Calculated properties

CdHgS2 (I-42d), +1% biaxial strain in the (100) plane by SevenNet-0+D3(BJ) (machine-learned potential) => lowest optical phonon at the zone centre (negative if imaginary) 25.66 cm⁻¹
Fr3CsPt2H4 (Amm2, No. 38), (100) biaxial strain, ε = +1.5% by HISS => lowest optical phonon at the zone centre (negative if imaginary) 19.38 cm⁻¹
Be3Zn2SeTe4 (R3m, No. 160) by r2SCAN => lowest optical phonon at the zone centre (negative if imaginary) 38.88 cm⁻¹
InAl4P4As (R3m, No. 160) by r2SCAN => lowest optical phonon at the zone centre (negative if imaginary) 51.84 cm⁻¹, mean lattice thermal conductivity at 300 K 37.50 W/(m K), lattice thermal conductivity across the c axis at 300 K 48.13 W/(m K), mean lattice thermal conductivity at 300 K with a single isotope of each element 37.56 W/(m K)
KBeSb (P-6m2, No. 187) by r2SCAN => lowest optical phonon at the zone centre (negative if imaginary) 95.53 cm⁻¹, mean lattice thermal conductivity at 300 K 8.948 W/(m K), lattice thermal conductivity across the c axis at 300 K 12.37 W/(m K), lattice thermal conductivity along the c axis at 300 K 2.096 W/(m K), mean lattice thermal conductivity at 300 K with a single isotope of each element 9.113 W/(m K)
LaIrSb2 (P4/nmm, No. 129) by r2SCAN => lowest optical phonon at the zone centre (negative if imaginary) 57.95 cm⁻¹
NaHg2GaTe4 (I-42m, No. 121) by MACE-MPA-0 (machine-learned potential) => lowest optical phonon at the zone centre (negative if imaginary) 16.05 cm⁻¹
Sn2Ge5Si (P3m1, No. 156), [0001] axis strained uniaxially by -1.5% by GFN1-xTB (tight binding) => lowest optical phonon at the zone centre (negative if imaginary) 27.10 cm⁻¹
Li2ZnSiS2Te2 (C2, No. 5) by r2SCAN => lowest optical phonon at the zone centre (negative if imaginary) 72.63 cm⁻¹
InAl4Sb5 (Imm2), -1.5% biaxial strain in the (001) plane by r2SCAN => lowest optical phonon at the zone centre (negative if imaginary) 43.33 cm⁻¹, mean electronic relative permittivity 10.81, long-wavelength refractive index (mean over directions) 3.289
AsTe2 (C2/m) by PET-OMat-S (machine-learned potential) => lowest optical phonon at the zone centre (negative if imaginary) -36.48 cm⁻¹
Co2PdPt5 (I4/mmm, No. 139), [001] axis strained uniaxially by -1.2% by MACE-MPA-0 (machine-learned potential) => lowest optical phonon at the zone centre (negative if imaginary) 50.36 cm⁻¹